Calculated properties

Mg-doped monoclinic Hf0.5Zr0.5O2 (P21/c) with Mg on 6.25% of cation sites and charge-compensating vacancies on 3.12% of O sites, stress-free, one quasi-random Hf15Zr15Mg2O62 cell | LDA (remark: not checked against measurements) | energy referenced to the polar Pca21 structure: -42.9 meV per formula unit
tetragonal (P42/nmc) Hf0.5Zr0.5O2 doped with Sc on 6.25% of the cation sites, with compensating vacancies on 1.56% and uncompensated vacancies on 3.12% of the O sites, stress-free, one quasi-random Hf15Zr15Sc2O61 cell | LDA (remark: the same calculation in r2SCAN+rVV10 missed its lab check) | energy referenced to the polar Pca21 structure: 8.5 meV per formula unit
monoclinic (P21/c) HfO2 with Y on 12.5% of the cation sites and F on 6.25% of the anion sites, stress-free, one quasi-random Hf28Y4O60F4 cell | HSE06 on r²SCAN+rVV10 geometries (remark: not checked against measurements) | energy referenced to the polar Pca21 structure: -63.9 meV per formula unit
monoclinic ZrO2 of space group P21/c doped with Y (6.25% of cation sites) and Ce (3.12% of cation sites), compensated by vacancies on 1.56% of O sites, stress-free, one quasi-random Zr29Y2CeO63 cell | r2SCAN (remark: not checked against measurements) | energy referenced to the polar Pca21 structure: -30.5 meV per formula unit
P42/nmc-phase ZrO2 whose cation sites are 6.25% Sc and whose O sites are 1.56% vacant, the vacancies compensating the dopant, stress-free, one quasi-random Zr30Sc2O63 cell | PBEsol (remark: the same calculation in r2SCAN+rVV10 missed its lab check) | energy referenced to the polar Pca21 structure: 10.0 meV per formula unit
Lu/Ta-codoped ZrO2 in the antipolar Pbca phase, 6.25 cation% Lu and 6.25 cation% Ta, stress-free, one quasi-random Zr28Lu2Ta2O64 cell | LDA (remark: not checked against measurements) | energy referenced to the polar Pca21 structure: -13.7 meV per formula unit
t-phase HfO2 (space group P42/nmc) with 3.12 cation% Ce, stress-free, one quasi-random Hf31CeO64 cell | r²SCAN+rVV10 (remark: this method missed its lab check) | energy referenced to the polar Pca21 structure: 73.8 meV per formula unit
P42/nmc-phase ZrO2 whose cation sites are 3.12% Ca and whose O sites are 1.56% vacant, the vacancies compensating the dopant, stress-free, one quasi-random Zr31CaO63 cell | r²SCAN+rVV10 (remark: this method missed its lab check) | energy referenced to the polar Pca21 structure: 13.6 meV per formula unit
HfO2:Ti (12.5 cat%) in the monoclinic P21/c phase, stress-free, one quasi-random Hf28Ti4O64 cell | r²SCAN+rVV10 (remark: not checked against measurements) | energy referenced to the polar Pca21 structure: -51.5 meV per formula unit
tetragonal HfO2 (P42/nmc) whose cation sites are 6.25% Al and 3.12% Si and whose O sites are 1.56% vacant for charge compensation, stress-free, one quasi-random Hf29Al2SiO63 cell | r²SCAN+rVV10 (remark: this method missed its lab check; the tetragonal cell is distorted, and is tetragonal only on average) | energy referenced to the polar Pca21 structure: -30.1 meV per formula unit
Si-substituted ZrO2 in the antipolar orthorhombic Pbca structure (3.12% of cation sites) with uncompensated vacancies on 1.56% of the O sublattice, stress-free, one quasi-random Zr31SiO63 cell | r²SCAN+rVV10 (remark: not checked against measurements) | energy referenced to the polar Pca21 structure: -0.4 meV per formula unit
monoclinic (P21/c) Hf0.5Zr0.5O2 with Sc on 12.5% of the cation sites and Ta on 12.5% of the cation sites, stress-free, one quasi-random Hf12Zr12Sc4Ta4O64 cell | r²SCAN+rVV10 (remark: not checked against measurements) | energy referenced to the polar Pca21 structure: -40.7 meV per formula unit
antipolar orthorhombic (Pbca) ZrO2 with Y on 12.5% of the cation sites and compensating vacancies on 3.12% of the O sites, with the dopants filling adjacent cation planes in turn, normal to the polar phase's a axis, stress-free, Zr28Y4O62 cell | r²SCAN+rVV10 (remark: not checked against measurements; the polar phase is strongly distorted) | energy referenced to the polar Pca21 structure: -4.4 meV per formula unit
monoclinic (P21/c) ZrO2 with Y on 18.8% of the cation sites and compensating vacancies on 4.69% of the O sites, stress-free, one quasi-random Zr26Y6O61 cell | PBEsol (remark: not checked against measurements; the polar phase is strongly distorted; a more distorted form of the stress-free polar phase is lower) | energy referenced to the polar Pca21 structure: -21.8 meV per formula unit
Sm-substituted Pbca HfO2 (antipolar orthorhombic), Sm/(all cations) = 12.5%, compensating O vacancy site fraction = 3.12%, stress-free, one quasi-random Hf28Sm4O62 cell | PBEsol (remark: not checked against measurements) | energy referenced to the polar Pca21 structure: -0.9 meV per formula unit
tetragonal (P42/nmc) Hf0.5Zr0.5O2 with In on 18.8% of the cation sites and compensating vacancies on 4.69% of the O sites, stress-free, one quasi-random Hf13Zr13In6O61 cell | r2SCAN (remark: the same calculation in r2SCAN+rVV10 missed its lab check; the polar phase is strongly distorted; a more distorted form of the stress-free polar phase is lower; the tetragonal cell is distorted, and is tetragonal only on average; nearer to cubic than to tetragonal) | energy referenced to the polar Pca21 structure: -39.9 meV per formula unit
non-polar orthorhombic HfO2 (space group Pbcn) doped with 3.12 cat.% Ca and charge-balanced by oxygen vacancies on 1.56% of oxygen sites, stress-free, one quasi-random Hf31CaO63 cell | HSE06 on r²SCAN+rVV10 geometries (remark: not checked against measurements) | energy referenced to the polar Pca21 structure: 21.8 meV per formula unit
tetragonal Hf0.5Zr0.5O2 (P42/nmc) whose cation sites are 12.5% Y and 6.25% Ge and whose O sites are 3.12% vacant for charge compensation, stress-free, one quasi-random Hf13Zr13Y4Ge2O62 cell | PBEsol (remark: the same calculation in r2SCAN+rVV10 missed its lab check) | energy referenced to the polar Pca21 structure: -36.8 meV per formula unit
tetragonal HfO2 in P42/nmc with Ce on 12.5% of cation sites, dopants filling adjacent cation planes in sequence, normal to b of the polar phase, stress-free, Hf28Ce4O64 cell | r2SCAN (remark: the same calculation in r2SCAN+rVV10 missed its lab check; the tetragonal cell has distorted in this method) | energy referenced to the polar Pca21 structure: 51.7 meV per formula unit
In/Ta co-doped orthorhombic Pbcn HfO2 with 3.12% In and 3.12% Ta on the cation sites, stress-free, one quasi-random Hf30InTaO64 cell | HSE06 on r²SCAN+rVV10 geometries (remark: not checked against measurements) | energy referenced to the polar Pca21 structure: -15.0 meV per formula unit
gadolinium- and fluorine-doped tetragonal HfO2 (space group P42/nmc) with Gd on 3.12% of the cation sites and F on 1.56% of the anion sites, stress-free, one quasi-random Hf31GdO63F cell | LDA (remark: the same calculation in r2SCAN+rVV10 missed its lab check) | energy referenced to the polar Pca21 structure: 65.2 meV per formula unit
Hf0.5Zr0.5O2:La,Ta (3.12 and 3.12 cat%, respectively) in the monoclinic P21/c phase, stress-free, one quasi-random Hf15Zr15LaTaO64 cell | HSE06 on r²SCAN+rVV10 geometries (remark: not checked against measurements) | energy referenced to the polar Pca21 structure: -54.2 meV per formula unit
Y/Si co-doped ZrO2 (6.25/3.12 cat.%, antipolar o-phase, Pbca) with 1.56% of its O sites vacant for charge balance, stress-free, one quasi-random Zr29Y2SiO63 cell | PBEsol (remark: not checked against measurements) | energy referenced to the polar Pca21 structure: -1.3 meV per formula unit
Y/Ti co-doped Hf0.5Zr0.5O2 (12.5/6.25 cat.%, antipolar o-phase, Pbca) with 3.12% of its O sites vacant for charge balance, stress-free, one quasi-random Hf13Zr13Y4Ti2O62 cell | r²SCAN+rVV10 (remark: not checked against measurements) | energy referenced to the polar Pca21 structure: -7.9 meV per formula unit